Simulation summary

We ran rVV10 on a TiNiGe(010) slab (space group No. 62) (7.4 Å slab) and found that its E$_{vac}$ − E$_F$ is 4.6 eV. When the (10-10) surface of TaRuCo (space group P63/mmc) (7.3 Å film) is calculated with GGA-PBEsol, the E$_{vac}$ − E$_F$ is 4.1 eV.